Calculations on Sr2PbZrO6 (Fm-3m) (at 5 GPa) with SCAN yield a volume of 14 Å³ per atom.

Calculations on HfTaCN (R3m, rhombohedral) with LAK yield a density of states within about 0.2 eV of the Fermi level of 0.269 states/eV per atom and a mean Fermi velocity of 8.421 10⁵ m/s.